Calculated properties

Within r²SCAN, Na2GeTeO6 [P-31c, No. 163] is found to have a mean Bader charge on sodium atoms of 0.89 e, a mean Bader charge on germanium atoms of 2.51 e, a mean Bader charge on tellurium atoms of 3.40 e and a mean Bader charge on oxygen atoms of -1.28 e.
Within r²SCAN+U, Cs3Cd2PuBr9 [P-3m1] is found to have a magnitude of the Pu spin magnetic moment with spin-orbit coupling of 4.97 Bohr magnetons.
CaLa7Mn8O24 [Pm, No. 6] was studied in r²SCAN+U, where its net magnetization equals 0.76 T and its degree of spin polarisation at the Fermi energy equals 100 %.
Within r²SCAN+U, InCr2VO6 [R3, No. 146] is found to have a band gap pressure coefficient of -3.0 meV/GPa, a calculated band-gap deformation potential dE_g/d ln V of 0.63 eV, a calculated hydrostatic deformation potential of the lowest direct gap (dE/d ln V) of 0.51 eV, a normalized volume derivative of the magnetic moment, (V/M)(dM/dV) of 0.23 and a bulk modulus (K) of 212 GPa.